| Formula | System | Functional | Remark | Result |
|---|---|---|---|---|
| amorphous Ga-Zn-O with Ga:Zn = 5:1 | nearest metal to an H on metal at an O vacancy holding one H (charge +1) | LAK ΔSCF on r2SCAN geometries | not checked against measurements; a learned potential made the glass; some sites include a lasting rearrangement of the glass | intersite spread in the chemical shift of the Ga 2p photoelectron binding energy (1σ, restricted to the 6 sites where that atom is Ga) 0.19 eV |
| gas-phase dissociative ionization e⁻ + SiCl3(NHtBu) → SiCl2(NHtBu)⁺ + Cl + 2 e⁻ | - | ωB97M-V//ωB97X-D3(BJ) | not checked against measurements | thermodynamic threshold energy at 0 K 11.38 eV |
| gas-phase dissociation BCl3(NCMe)⁺ → BCl3 + MeCN⁺ | NCMe: acetonitrile | ωB97M-V//ωB97X-D3(BJ) | not checked against measurements | fragmentation energy at 0 K 2.61 eV |
| reaction Ru(dmbd)(CO)3* → Ru(CO)3* + dmbd* on Ru(0001) | dmbd: 2,3-dimethylbutadiene | harmonic transition-state theory on RPBE//rev-vdW-DF2 | a ligand is bound by another atom than usual; the path may rise further; only an estimate, as no saddle converged | log10 of the forward rate constant in s⁻¹ at 200 °C 1.9; log10 of the forward rate constant in s⁻¹ at 300 °C 4.0; log10 of the forward rate constant in s⁻¹ at 400 °C 5.4 |